Calculated properties

C<sub>16</sub>H<sub>20</sub>S<sub>2</sub> (P-1) | PBEsol+D3(BJ) | atomic volume 8.4 Å^3/atom
BiCo<sub>3</sub> (I4/mmm) | PET-OMat-S (machine-learned potential) | atomic volume 13.7 Å^3/atom
PbSe<sub>5</sub>Sr<sub>4</sub> (I4/mmm) | r2SCAN | calculated direct gap E<sub>g</sub>,dir 1.645 eV
TiMo3SSe7 (Cm) | rev-vdW-DF2 | atomic volume 20.4 Å^3/atom
Mg<sub>5</sub>STe<sub>5</sub>Zn (P3m1) | PBEsol | m<sub>e</sub>* 0.17 mₑ
CdO<sub>5</sub>PtSr<sub>2</sub> (Immm) | HSE06 | calculated direct gap E<sub>g</sub>,dir 2.015 eV
C<sub>11</sub>H<sub>20</sub>N<sub>2</sub>O<sub>3</sub> (P1) | MS1 (remark: doubtful: it includes the strain energy of another functional's geometry) | formation energy from the elements -0.36 eV/atom
C14 TaCo2 (P63/mmc), +4.5% uniaxial strain along [11-20], other dimensions held | r2SCAN | electronic density of states near the Fermi level (within about 0.4 eV) 1.416 states/eV per atom | strain energy per atom 32.14 meV atom⁻¹ | longitudinal stress in uniaxial tension (+) or compression (−) 17.68 GPa
Al<sub>2</sub>F<sub>8</sub>Hf (C2/m), on the lattice of HfGa2F8 | PET-MAD-S 1.6 (machine-learned potential) | incompressibility 42 GPa
C7H9NO2S (P1), at 3 GPa | DD-RSH-CAM | calculated direct gap E<sub>g</sub>,dir 6.611 eV
Au2SiO3 (P21/m) | GAM | m<sub>e</sub>* 1.06 mₑ
GaLuO<sub>3</sub> (Imma) | SevenNet-0+D3(BJ) (machine-learned potential) | formation energy from the elements -2.81 eV/atom
C<sub>4</sub>F<sub>2</sub>InO<sub>2</sub> (P-1) | HSE06 | calculated direct gap E<sub>g</sub>,dir 2.126 eV
Sc5P4S (I4/mmm) | r2SCAN | length of lattice vector a 3.746 Å | c-axis lattice parameter 26.48 Å | ρ 3.404 g/cm^3 | mean nearest-neighbor separation 2.618 Å | shortest Sc–X distance (X in the first shell) 2.603 Å | longest Sc bond length in the first coordination shell 2.692 Å
Cs3KRb2Te6 (Imm2) | SevenNet-l3i5 (machine-learned potential) (remark: doubtful: it relaxed to a cell whose proportions differ from the given one's by over 8%) | formation energy from the elements -0.88 eV/atom
AlO<sub>8</sub>Sc<sub>3</sub>Zn<sub>2</sub> (R-3m) | PBEsol | atomic volume 11.2 Å^3/atom
CdI<sub>3</sub>Na (R-3) | DD-PBE0 | calculated direct gap E<sub>g</sub>,dir 3.998 eV
Cd<sub>2</sub>S<sub>3</sub>Se<sub>2</sub>Sn<sub>3</sub> (R-3m) | MACE-MPA-0 (machine-learned potential) | VRH shear modulus G 18.57 GPa | Young's modulus E in the Hill approximation 50.32 GPa | elastic stiffness constant C<sub>11</sub> 78.63 GPa | elastic stiffness constant C<sub>12</sub> 45.31 GPa | elastic stiffness constant C<sub>13</sub> 48.25 GPa | elastic stiffness constant C<sub>33</sub> 81.04 GPa
Fe<sub>2</sub>S<sub>2</sub>Tl (I4/mmm) | r2SCAN | calculated energy gap 0.00 eV
Ir3Se2Te4 (C2/m) | r2SCAN+D3(BJ)-ATM+SOC | calculated energy gap 0.00 eV
Cd<sub>3</sub>HgS<sub>8</sub>Zn<sub>4</sub> (R3m) | HSE06 | ρ 4.826 g/cm^3 | mean nearest-neighbor separation 2.406 Å | length of lattice vector a 3.990 Å | c-axis lattice parameter 79.06 Å | average nearest-neighbor distance at the 4-coordinate S site 2.455 Å
SSb<sub>4</sub>Se (P-3m1) | rVV10 | formation energy from the elements -0.12 eV/atom
Al<sub>5</sub>Ni<sub>2</sub>Zr (I4/mmm) | rSCAN | electronic density of states near the Fermi level (within about 0.2 eV) 0.295 states/eV per atom
AgO<sub>2</sub>Rb<sub>5</sub>Te (P4/mmm) | PBEsol | incompressibility 22 GPa